DFT results

Crystal & Symmetry & Case & Functional & Remark & Result \\
\hline
NiSi & Pnma, #62 & W dissolved, rich limits from the elemental reference phases or the onset of spontaneous vacancy formation, neglecting secondary compound phases & PBEsol on r2SCAN geometries & the same calculation in r2SCAN missed its lab check & equilibrium activation energy for diffusion by the Ni vacancy mechanism, relative to its most stable site (Ni-rich limit) 3.98 eV; Si-rich equilibrium activation enthalpy of diffusion via V_Ni, with its most stable site as the zero of energy 2.78 eV \\
NiAl & Pm-3m, #221 & Sn dissolved, rich limits from the elemental reference phases or the onset of spontaneous vacancy formation, neglecting secondary compound phases & RPBE on r2SCAN geometries & the same calculation in r2SCAN missed its lab check; this route is in doubt & equilibrium activation energy for diffusion by the Ni vacancy mechanism, relative to its most stable site (Ni-rich limit) 5.89 eV; Ni-rich equilibrium activation enthalpy of diffusion via V_Al, with its most stable site as the zero of energy 2.27 eV; Al-rich equilibrium activation enthalpy of diffusion via V_Ni, with its most stable site as the zero of energy 2.77 eV; equilibrium activation energy for diffusion by the Al vacancy mechanism, relative to its most stable site (Al-rich limit) 3.32 eV \\